Within DFT-PBEsol, a P atom occupying an As lattice site in YPt5As [P4/mmm] (substitution level 1/4) is found to have a near-Fermi-level density of states (DOS, window half-width ≈ 0.4 eV) of 0.255 states/eV per atom.